Simulation summary

DFT-PBEsol gives the CoSi<sub>2</sub>–Si junction (type B, boron fraction 1/3 in atomic layer 0, doping density N = 1.95 × 10²⁰ cm⁻³) a work of separation of 3.22 J/m² and a Fermi level's depth in the slab's own bands of 0.00 eV.
DFT-PBEsol predicts that TiC on 1.8 nm HfO2 and 0.7 nm SiO2, oxygen plane with 1 C and 2 N, contact plane with 4 Hf, second plane with 2 N has a work of separation of 7.74 J/m².